HfO₂ (polar orthorhombic Pca2₁) doped with Sc on 6.25% of the cation sublattice and charge-balanced by vacancies on 1.56% of O sites, (111) film at -1% biaxial strain, one quasi-random Hf30Sc2O63 cell, uniform polarization reversal with the polar and spacer layers swapping roles
functional: r²SCAN+rVV10
mean anion travel with respect to the cation sublattice: 0.564 Å
average dynamical charge per anion along the switching path: -1.95 e

polar o-HfO₂ co-doped on the cation sublattice with Al (3.12%) and P (3.12%), stress-free, one quasi-random Hf30AlPO64 cell, uniform polarization reversal with the polar and spacer layers swapping roles
functional: r²SCAN+rVV10
remark: a more distorted form of the stress-free polar phase is lower
mean anion travel with respect to the cation sublattice: 0.476 Å
average dynamical charge per anion along the switching path: -1.93 e

polar orthorhombic (Pca21) ZrO2 with Sr on 3.12% of the cation sites and Mo on 3.12% of the cation sites, stress-free, one quasi-random Zr30SrMoO64 cell, uniform polarization reversal with oxygen crossing the cation planes, through Pbcm
functional: r²SCAN+rVV10
mean anion travel with respect to the cation sublattice: 0.712 Å
average dynamical charge per anion along the switching path: -2.02 e

polar o-Hf₀.₅Zr₀.₅O₂ co-doped on the cation sublattice with La (12.5%) and Mo (6.25%), stress-free, one quasi-random Hf13Zr13La4Mo2O64 cell, uniform polarization reversal with oxygen crossing the cation planes, through Pbcm
functional: r²SCAN+rVV10
mean anion travel with respect to the cation sublattice: 0.811 Å
average dynamical charge per anion along the switching path: -2.03 e

Sr-Zr co-doped wurtzite AlN with 12.5% Sr and 12.5% Zr on the cation sites, stress-free, one quasi-random Al36Sr6Zr6N48 cell, uniform polarization reversal through the layered hexagonal structure
functional: r²SCAN+rVV10
mean anion travel with respect to the cation sublattice: 1.173 Å
average dynamical charge per anion along the switching path: -3.01 e

HfO₂ (polar orthorhombic Pca2₁) doped with Y on 6.25% of the cation sublattice and charge-balanced by vacancies on 1.56% of O sites, (001) film at +3% biaxial strain, one quasi-random Hf30Y2O63 cell, uniform polarization reversal with oxygen crossing the cation planes, through Pbcm
functional: r²SCAN+rVV10
mean anion travel with respect to the cation sublattice: 0.769 Å
average dynamical charge per anion along the switching path: -2.10 e

polar orthorhombic (Pca21) HfO2 with uncompensated vacancies on 3.12% of the O sites, (001) film at -2% biaxial strain, Hf32O62 cell, uniform polarization reversal with the polar and spacer layers swapping roles
functional: r²SCAN+rVV10
mean anion travel with respect to the cation sublattice: 0.601 Å
average dynamical charge per anion along the switching path: -2.08 e

Zn-Hf co-doped wurtzite AlN with 8.33% Zn and 8.33% Hf on the cation sites, (0001) film at -2% biaxial strain, one quasi-random Al40Zn4Hf4N48 cell, uniform polarization reversal through the layered hexagonal structure
functional: r²SCAN+rVV10
mean anion travel with respect to the cation sublattice: 1.231 Å
average dynamical charge per anion along the switching path: -2.92 e

wurtzite AlN with zirconium substituted on 6.25% of cation sites and a compensating cation-vacancy concentration of 2.08% of cation sites, (0001) film at +1% biaxial strain, one quasi-random Al44Zr3N48 cell, uniform polarization reversal through the layered hexagonal structure
functional: r²SCAN+rVV10
mean anion travel with respect to the cation sublattice: 1.077 Å
average dynamical charge per anion along the switching path: -3.01 e

ZrO₂ (polar orthorhombic Pca2₁) doped with Lu on 6.25% of the cation sublattice and charge-balanced by vacancies on 1.56% of O sites, (001) film at +2% biaxial strain, one quasi-random Zr30Lu2O63 cell, uniform polarization reversal with the polar and spacer layers swapping roles
functional: r²SCAN+rVV10
mean anion travel with respect to the cation sublattice: 0.490 Å
average dynamical charge per anion along the switching path: -1.88 e

Hf₀.₅Zr₀.₅O₂ (polar orthorhombic Pca2₁) doped with Sc on 12.5% of the cation sublattice and charge-balanced by vacancies on 3.12% of O sites, (111) film at 0% biaxial strain, one quasi-random Hf14Zr14Sc4O62 cell, uniform polarization reversal with oxygen crossing the cation planes, through Pbcm
functional: r²SCAN+rVV10
mean anion travel with respect to the cation sublattice: 0.781 Å
average dynamical charge per anion along the switching path: -2.02 e

polar orthorhombic (Pca21) HfO2 with Nd on 6.25% of the cation sites and compensating vacancies on 1.56% of the O sites, (001) film at 0% biaxial strain, one quasi-random Hf30Nd2O63 cell, uniform polarization reversal with oxygen crossing the cation planes, through Pbcm
functional: r²SCAN+rVV10
mean anion travel with respect to the cation sublattice: 0.697 Å
average dynamical charge per anion along the switching path: -2.04 e

Hf₀.₂₅Zr₀.₇₅O₂ (polar orthorhombic Pca2₁) doped with Sc on 6.25% of the cation sublattice and charge-balanced by vacancies on 1.56% of O sites, stress-free, one quasi-random Zr23Hf7Sc2O63 cell, uniform polarization reversal through the tetragonal structure
functional: r²SCAN+rVV10
mean anion travel with respect to the cation sublattice: 0.540 Å
average dynamical charge per anion along the switching path: -1.97 e

orthorhombic HfO₂ (Pca21, No. 29) with 6.25% of its cations replaced by Sr, one (001) cation plane being filled before the adjacent one is started, and 3.12% of its O sites left vacant to balance the charge, stress-free, Hf30Sr2O62 cell, uniform polarization reversal with the polar and spacer layers swapping roles
functional: r²SCAN+rVV10
mean anion travel with respect to the cation sublattice: 0.520 Å
average dynamical charge per anion along the switching path: -1.94 e

ZrO₂ in the polar orthorhombic Pca2_1 phase, (101) film at -1% biaxial strain, uniform polarization reversal with oxygen crossing the cation planes, through Pbcm
functional: r²SCAN+rVV10
mean anion travel with respect to the cation sublattice: 0.675 Å
average dynamical charge per anion along the switching path: -2.02 e

polar o-HfO₂ with 6.25% of the cations replaced by Sn, (001) film at -2% biaxial strain, one quasi-random Hf30Sn2O64 cell, uniform polarization reversal with the polar and spacer layers swapping roles
functional: r²SCAN+rVV10
mean anion travel with respect to the cation sublattice: 0.594 Å
average dynamical charge per anion along the switching path: -2.01 e

Mg-Ti co-doped wurtzite AlN with 16.7% Mg and 16.7% Ti on the cation sites, (0001) film at -1% biaxial strain, one quasi-random Al32Mg8Ti8N48 cell, uniform polarization reversal through the layered hexagonal structure
functional: r²SCAN+rVV10
mean anion travel with respect to the cation sublattice: 1.184 Å
average dynamical charge per anion along the switching path: -2.98 e

La,H-codoped polar orthorhombic HfO₂ (Pca2₁) with La on 3.12% of cation sites and H on 1.56% of anion sites, stress-free, one quasi-random Hf31LaO63H cell, uniform polarization reversal with the polar and spacer layers swapping roles
functional: r²SCAN+rVV10
mean anion travel with respect to the cation sublattice: 0.564 Å
average dynamical charge per anion along the switching path: -1.93 e

wurtzite AlN with Mg on 12.5% of the cation sites and Zr on 12.5% of the cation sites, with the dopants filling whole columns along c, stress-free, Al36Mg6Zr6N48 cell, uniform polarization reversal through the layered hexagonal structure
functional: r²SCAN+rVV10
mean anion travel with respect to the cation sublattice: 1.087 Å
average dynamical charge per anion along the switching path: -2.95 e

wurtzite-type ZnO containing 8.33 at.% substitutional sulfur on an anion basis, stress-free, Zn48O44S4 cell, uniform polarization reversal through the layered hexagonal structure
functional: r²SCAN+rVV10
mean anion travel with respect to the cation sublattice: 1.279 Å
average dynamical charge per anion along the switching path: -1.98 e

polar orthorhombic (Pca21) Hf0.5Zr0.5O2, (011) film at +1% biaxial strain, one quasi-random Hf16Zr16O64 cell, uniform polarization reversal with oxygen crossing the cation planes, through Pbcm
functional: r²SCAN+rVV10
mean anion travel with respect to the cation sublattice: 0.711 Å
average dynamical charge per anion along the switching path: -2.04 e

Zn-Ti co-doped wurtzite AlN with 16.7% Zn and 16.7% Ti on the cation sites, (0001) film at -2% biaxial strain, one quasi-random Al32Zn8Ti8N48 cell, uniform polarization reversal through the layered hexagonal structure
functional: r²SCAN+rVV10
mean anion travel with respect to the cation sublattice: 1.264 Å
average dynamical charge per anion along the switching path: -2.91 e